Q: What does hybrid DFT (HSE06) give for the (100) surface of TiIn3 (space group I4/mmm) (8.3 Å film)?
A: The work function is 4.30 eV.

Q: What does r2SCAN+SOC give for a BaYPd2Ga2(11-20) slab (space group P-3m1, trigonal) (9.0-Å-thick slab)?
A: The work function is 3.14 eV.

Task: estimate the r2SCAN+SOC result for a CaPt2GeSi(100) slab (space group P4/nmm, tetragonal) (6.4-Å-thick slab).
Answer: work function 4.13 eV

Task: estimate the DFT-PBEsol result for a (100) film of RuRh8 (about 8 Å thick ({110} on the underlying cubic axes), with Ni for the outermost Rh).
Answer: work function 4.75 eV